According to r²SCAN, Al substituting for Si in Hf2TiSiO8 [I-4m2] (1 in 4) has a calculated maximum gap around the Fermi energy of 4.104 eV and a calculated ε(lowest unoccupied) − ε(highest occupied) of 0.025 eV.

At the HSE level, the SrAg₂SeTe(112̄0) surface [No. 156] (thickness t = 9.0 Å) shows a CBM depth below vacuum of 3.07 eV.

At the GGA-PBEsol level, Ag on the Pb site in SrYPb₆ [No. 225] (1 of 24 replaced) shows a DOS within ~0.4 eV of E_F of 0.433 states/eV per atom.

According to GGA-PBEsol, La₂Pd₃AgP₄ [No. 21] has a DOS within ~0.4 eV of E_F of 0.334 states/eV per atom.

According to r²SCAN, the Li₃Ba₂NbN₄(001) surface [No. 15] (thickness t = 9.6 Å) has an ionisation energy of 3.06 eV.

According to r²SCAN, a neutral Ti vacancy (site 1 of 4) in ZrNbTi₆Si₈ [No. 10] (32-atom simulation cell) has an average outward breathing displacement of the defect's nearest neighbours of -0.048 angstrom and a displacement d_max of the most displaced host atom of 0.220 angstrom.

According to HSE03, the (11-20) surface of VNiGa [P63/mmc] (8.2 Å film) has a calculated energy gap of 0.00 eV.

According to AM05, γ-VH₂ has a DOS within ~0.4 eV of E_F of 0.507 states/eV per atom.

According to r2SCAN+rVV10, Cr₃GaC₂ [No. 194] has a DOS within ~0.4 eV of E_F of 0.453 states/eV per atom, a near-E_F spin polarization of 43.78 % and a largest local spin magnetic moment μ_spin of 1.860 Bohr magnetons.

At the HSE level, Cd on the Al site in InAlPAs [No. 115] (25% Cd substitution) (remark: doubtful: the k-mesh, or the interpolation on it, may be too coarse) shows a calculated maximum gap around the Fermi energy of 1.288 eV.

At the HSE level, neutral N in an interstitial position in ZrFe₁₀Si₂ [No. 12] (26-atom simulation cell, with respect to the elemental phases) (remark: doubtful: it includes the strain energy of another functional's geometry) shows a defect formation energy of 0.99 eV.

According to MS-PBEl, the SrMg₂CrN₄(010) surface [No. 31] (thickness t = 11.2 Å) (remark: doubtful: it includes the strain energy of another functional's geometry) has a surface energy σ of 1.05 J/m^2.